DFT results

When a neutral Pt vacancy (next to 2 Pt, 5 Si and 3 V) in VPt2Si3 in Pmc21 (24-atom cell, from the pure elements) is calculated with r2SCAN (remark: doubtful: it includes the strain energy of another functional's geometry), the ΔE$_{f}$ is 2.69 eV. We ran PET-OMat-S (machine-learned potential) on a neutral Ru-on-Cu antisite in RuCuAl in Fmmm, #69 (24-atom cell, from the pure elements) and found that its ΔE$_{f}$ is 0.29 eV. When a neutral Pb-on-Si antisite (site 4 of 4) in PbSi4C5 in R3m (30-atom cell, from the pure elements) is calculated with PBE, the ΔE$_{f}$ is 3.85 eV. We ran MACE-MPA-0 (machine-learned potential) on a neutral Sn vacancy in SnPt$_{2}$Se$_{6}$ in P-3m1, #164 (36-atom cell, from the pure elements) (remark: doubtful: it includes the strain energy of another functional's geometry) and found that its ΔE$_{f}$ is 3.44 eV. When a neutral Mo-on-W antisite in WMoSSe$_{3}$ in P3m1, #156 (24-atom cell, from the pure elements) is calculated with PBE (remark: doubtful: it includes the strain energy of another functional's geometry), the ΔE$_{f}$ is -0.40 eV. We ran RPBE on a neutral Cd vacancy in defect chalcopyrite cadmium gallium telluride (35-atom cell, from the pure elements) (remark: doubtful: it includes the strain energy of another functional's geometry) and found that its ΔE$_{f}$ is 1.67 eV. When a neutral Hf vacancy in C14 HfAl2 in P63/mmc (36-atom cell, Al-rich) is calculated with MACE-MPA-0 (machine-learned potential), the ΔE$_{f}$ is 1.58 eV. We ran PBE on a neutral As vacancy in Al$_{3}$PAs$_{2}$ in Imm2, #44 (30-atom cell, from the pure elements) and found that its ΔE$_{f}$ is 4.03 eV. When a neutral Mo vacancy (site 1 of 2) in WMo$_{3}$Te$_{8}$ in Imm2, #44 (24-atom cell, from the pure elements) is calculated with r2SCAN+rVV10 (remark: doubtful: it includes the strain energy of another functional's geometry), the ΔE$_{f}$ is 3.49 eV. When a neutral F interstitial defect in Sc$_{4}$Y$_{3}$N$_{7}$ in C2/m, #12 (42-atom cell, from the pure elements) is calculated with r2SCAN, the ΔE$_{f}$ is -0.64 eV. When a neutral Co-on-Mo antisite in TaMoCo3Ni3 in Amm2 (32-atom cell, from the pure elements) is calculated with PET-OMat-S (machine-learned potential), the ΔE$_{f}$ is 0.76 eV. We ran SCC-DFTB (tight binding) on a neutral native Ag interstitial in hcp silver (36-atom cell, from the pure elements) and found that its ΔE$_{f}$ is 1.59 eV.